Simulation summary

The reaction Si-O + H2S → Si-SH + H-O of one molecule with one Si-O bond in organosilicate glass (SiCOH) with two methyl groups to three Si (modelled as Si27C18O45H54) (at one 1.63 Å bond picked for a low transition state, with the attacked Si bonded to 4 O, and the leaving O to 2 Si at an angle of 126° to the bond) was studied in r2SCAN+rVV10 (remark: this method missed its lab check on reaction energies; the glass is a bond-switching model), where its ΔG_rxn (25 °C, each gas at 1 bar) equals 0.74 eV, its ΔG_rxn (400 °C, each gas at 1 bar) equals 1.31 eV and its ΔG_rxn (900 °C, each gas at 1 bar) equals 2.02 eV.